According to PBEsol with the coupling to phonons, with spin-orbit coupling, La4Pb2Cl3 (No. 164) has a Sommerfeld coefficient γ, with spin-orbit coupling of 12.30 mJ/(mol K²).
According to PBEsol with the coupling to phonons, with spin-orbit coupling, Ta2Te2S (No. 11) has a Sommerfeld coefficient γ, with spin-orbit coupling of 8.18 mJ/(mol K²).
According to PBEsol with the coupling to phonons, with spin-orbit coupling, anti-ThCr2Si2-type BiLa2O2 has a Sommerfeld coefficient γ, with spin-orbit coupling of 3.07 mJ/(mol K²).
At the PBEsol with the coupling to phonons, with spin-orbit coupling level, Ta2Al4C5 (R-3m) shows a Sommerfeld coefficient γ, with spin-orbit coupling of 5.88 mJ/(mol K²).
At the PBEsol with the coupling to phonons, with spin-orbit coupling level, AuPb3 (I-42m) shows a Sommerfeld coefficient γ, with spin-orbit coupling of 8.71 mJ/(mol K²).